When oxygen-deficient tetragonal Hf0.25Zr0.75O2 (P42/nmc), 4.69% of O sites vacant with no charge compensation (zero pressure, one Zr24Hf8O61 SQS) is calculated with DFT-HSE06 (remark: not checked against measurements), the mean electronic dielectric constant is 5.31.
We ran DFT-r2SCAN on t-Hf0.5Zr0.5O2:Al (P42/nmc) with 6.25% Al on the cation sublattice and 1.56% charge-compensating V_O on the O sublattice (Hf15Zr15Al2O63 SQS supercell, one configuration, matched to the polar phase's (001) plane at -1% biaxial strain, own lowest-energy orientation) (remark: not checked against measurements; the tetragonal cell is distorted, and is tetragonal only on average) and found that its mean electronic dielectric constant is 4.76.
When tetragonal (P42/nmc) HfO2 with Cr on 12.5% of the cation sites and compensating vacancies on 3.12% of the O sites (stress-free, one quasi-random Hf28Cr4O62 cell) is calculated with DFT-HSE06 (remark: not checked against measurements; the tetragonal cell is distorted, and is tetragonal only on average), the mean electronic dielectric constant is 4.48.
When Nd-doped m-HfO2 (P21/c), 18.8 cat% Nd, with 4.69% compensating O vacancies (zero pressure, one Hf26Nd6O61 SQS) is calculated with DFT (LDA) (remark: not checked against measurements), the mean electronic dielectric constant is 4.85.
When the P21/c phase of HfO2 (at its own relaxed lattice constants) is calculated with DFT-HSE06 (remark: not checked against measurements), the mean electronic dielectric constant is 4.27.
When monoclinic P21/c HfO2 doped with 18.8% Sn on the cation sites (zero pressure, one Hf26Sn6O64 SQS) is calculated with DFT-PBEsol (remark: not checked against measurements), the mean electronic dielectric constant is 4.96.
When t-ZrO2:Yb (P42/nmc) with 12.5% Yb on the cation sublattice and 3.12% charge-compensating V_O on the O sublattice (zero pressure, one Zr28Yb4O62 SQS) is calculated with DFT-r2SCAN (remark: not checked against measurements), the mean electronic dielectric constant is 4.93.
We ran DFT-r2SCAN on HfO2 in the monoclinic P21/c phase with cation-site fractions of 12.5% Al and 6.25% Ti and a compensating O-site vacancy fraction of 3.12% (zero pressure, one Hf26Al4Ti2O62 SQS) (remark: not checked against measurements) and found that its mean electronic dielectric constant is 4.46.
We ran DFT-r2SCAN on t-HfO2:Sr (P42/nmc) with 3.12% Sr on the cation sublattice and 1.56% charge-compensating V_O on the O sublattice (Hf31SrO63 SQS supercell, one configuration, matched to the polar phase's (111) plane at -3% biaxial strain, own lowest-energy orientation) (remark: not checked against measurements; the tetragonal cell is distorted, and is tetragonal only on average) and found that its mean electronic dielectric constant is 4.59.
When Ge-doped tetragonal Hf0.5Zr0.5O2 (P42/nmc) with 6.25% of the cation sites substituted (Hf15Zr15Ge2O64 SQS supercell, one configuration, matched to the polar phase's (111) plane at 0% biaxial strain, own lowest-energy orientation) is calculated with DFT-PBEsol (remark: not checked against measurements), the mean electronic dielectric constant is 5.31.
When polar orthorhombic (Pca21) HfO2 with Co on 3.12% of the cation sites and compensating vacancies on 1.56% of the O sites (stress-free, one quasi-random Hf31CoO63 cell) is calculated with r²SCAN+rVV10 (remark: not checked against measurements), the mean electronic dielectric constant is 4.72.
When tetragonal (P42/nmc) ZrO2 with Ni on 9.38% of the cation sites and compensating vacancies on 4.69% of the O sites (stress-free, one quasi-random Zr29Ni3O61 cell) is calculated with DFT-r2SCAN (remark: not checked against measurements; the tetragonal cell is distorted, and is tetragonal only on average), the mean electronic dielectric constant is 5.04.
We ran DFT-HSE06 on Y,Ce-codoped polar orthorhombic (Pca2_1) HfO2 with Y on 12.5% and Ce on 6.25% of the cation sites and compensating vacancies on 3.12% of the O sites (zero pressure, one Hf26Y4Ce2O62 SQS) (remark: not checked against measurements; the polar phase is strongly distorted) and found that its mean electronic dielectric constant is 4.38.
We ran DFT-r2SCAN on the polar Pca2₁ phase of ZrO2 with 3.12 cat.% Ge (zero pressure, one Zr31GeO64 SQS) (remark: not checked against measurements) and found that its mean electronic dielectric constant is 5.01.
When the polar Pca2₁ phase of HfO2 with 3.12 cat.% Te (zero pressure, one Hf31TeO64 SQS) is calculated with DFT-r2SCAN (remark: not checked against measurements), the mean electronic dielectric constant is 4.78.
We ran DFT-r2SCAN on La,Gd-codoped polar orthorhombic (Pca2_1) ZrO2 with La on 6.25% and Gd on 6.25% of the cation sites and compensating vacancies on 3.12% of the O sites (zero pressure, one Zr28La2Gd2O62 SQS) (remark: not checked against measurements; the polar phase is strongly distorted) and found that its mean electronic dielectric constant is 4.90.